Calculated properties

Calculations on Na7AgTe4 [P-43m] with r2SCAN+rVV10 yield a net spin moment of 0.00 Bohr magnetons per atom. With DFT (r2SCAN), we obtain for fresnoite-type Rb$_2$V$_3$O$_8$ (remark: the magnetic order is undecided) a net spin moment of 0.08 Bohr magnetons per atom. With DFT (r2SCAN), we obtain for tetragonal CoNiSi$_4$ [No. 123] a net spin moment of 0.00 Bohr magnetons per atom. With DFT (r2SCAN), we obtain for rhombohedral KHgF$_3$ [No. 161] a net spin moment of 0.00 Bohr magnetons per atom. With r2SCAN+rVV10, we obtain for tetragonal Hf$_2$Si$_2$TeSe [No. 99] a net spin moment of 0.00 Bohr magnetons per atom. Calculations on BiFeS3 [Pcca] with r2SCAN+rVV10 yield a net spin moment of 0.00 Bohr magnetons per atom. Calculations on trigonal AlSF [No. 156] with DFT (r2SCAN) yield a net spin moment of 0.00 Bohr magnetons per atom. Calculations on orthorhombic KBa$_2$Pu$_2$O$_6$F [No. 36] with r2SCAN+rVV10 (remark: the magnetic order is undecided) yield a net spin moment of 0.00 Bohr magnetons per atom. Calculations on monoclinic Rh$_7$CuGe$_8$ [No. 8] with DFT (r2SCAN) yield a net spin moment of 0.00 Bohr magnetons per atom. Calculations on monoclinic YCuO$_2$ [No. 11] with r2SCANh yield a net spin moment of 0.00 Bohr magnetons per atom. With DFT (r2SCAN), we obtain for orthorhombic CsAlTiO$_4$ [No. 33] a net spin moment of 0.00 Bohr magnetons per atom. With DFT (PBEsol), we obtain for Zr36Au17C18P [P-6m2] a net spin moment of 0.00 Bohr magnetons per atom. With DFT (r2SCAN), we obtain for trigonal Zr$_5$CdP$_4$Te$_2$ [No. 164] a net spin moment of 0.00 Bohr magnetons per atom. Calculations on Hf2WSi2 [P4/mbm] with DFT (r2SCAN) yield a net spin moment of 0.00 Bohr magnetons per atom. Calculations on hexagonal TiPtGa [No. 194] with DFT (PBEsol) yield a net spin moment of 0.00 Bohr magnetons per atom. Calculations on LaLuSiO5 [P21/c] with DFT (r2SCAN) yield a net spin moment of 0.00 Bohr magnetons per atom. Calculations on orthorhombic Lu$_3$AlO$_6$ [No. 36] with DFT (r2SCAN) yield a net spin moment of 0.00 Bohr magnetons per atom. Calculations on Sc2Ta2W3Re2 [I4/mmm] with DFT (r2SCAN) yield a net spin moment of 0.00 Bohr magnetons per atom. With r2SCAN+rVV10, we obtain for rhombohedral CdSn$_3$Se$_7$ [No. 148] a net spin moment of 0.00 Bohr magnetons per atom. With r2SCAN+rVV10, we obtain for SrGa2P2 [R-3m] a net spin moment of 0.00 Bohr magnetons per atom. With r2SCAN+rVV10, we obtain for monoclinic Y$_3$O$_3$(O$_2$)$_2$ [No. 8] (remark: the magnetic order is undecided) a net spin moment of 0.10 Bohr magnetons per atom. With hybrid DFT (HSE06), we obtain for Ni2SiO4 [Pnma] a net spin moment of 0.00 Bohr magnetons per atom. With DFT (r2SCAN), we obtain for orthorhombic MgZr$_2$O$_5$ [No. 63] a net spin moment of 0.00 Bohr magnetons per atom. Calculations on orthorhombic CaLa$_2$Cu$_2$Zn$_4$ [No. 65] with DFT (PBEsol) yield a net spin moment of 0.00 Bohr magnetons per atom.